Calculated properties

Crystal & Space group & Case & Theory & Remark & Result \\
\hline
Na₄GaI₅ & C2/m & - & SCAN & doubtful: it includes the strain energy of another functional's geometry & heat of formation -1.34 eV/atom \\
Co₃Si & Cmcm & (110) slab, 14.2 Å thin film & N12 & - & work function φ 4.13 eV \\
La₂Cu₃AuAs₄ & C222 & arsenic-site antimony (SbAs) (site 3 of 3), sublattice concentration 1/12 & DFT (r2SCAN) & - & ΔE_sub 0.19 eV \\
Ba₃CaMg & Cmcm & - & PET-MAD-S 1.6 (machine-learned potential) & without LO-TO splitting & highest phonon wavenumber at q = 0 (without LO–TO splitting) 133 cm^-1 \\
CsHF & C2/m & fluorine-site chlorine (ClF), sublattice concentration 1/8 & DFT-PBEsol & - & ΔE_sub 1.51 eV \\
In₃Ga₃PAs₅ & Cm & gallium-site aluminum (AlGa) (site 2 of 3), sublattice concentration 1/9 & hybrid DFT (HSE06) & - & calculated widest DOS gap near the Fermi level EF 0.859 eV; calculated E_LUMO − E_HOMO 0.859 eV \\
In3P2O8 & I-43d & Si substituting for P, 1 in 8 & r2SCAN+D3(BJ)-ATM & doubtful: the cell isn't fully relaxed & total magnetization of the cell 1 μ_B; highest spin magnetic moment among all atomic sites 0.038 μ_B \\
Cs3KAu2P2 & Pm & neutral Au-on-K antisite, 32-atom cell & r2SCAN+D4 & - & calculated widest DOS gap near the Fermi level EF 0.714 eV; calculated E_LUMO − E_HOMO 0.135 eV \\